DFT results

Formula; Symmetry; System; Theory; Lower vibrational energy ħω of S perpendicular to the migration path (host atoms fixed) [meV]; ħω of S (stiffer of two modes perpendicular to the path, fixed host) [meV]
iridium monosilicide; Pnma, orthorhombic; S diffusing interstitially, on the way S takes a site of Si and pushes that atom out, at the highest saddle for diffusion in three dimensions, S next to 2 Si and 3 Ir; r2SCAN meta-GGA; 35; 61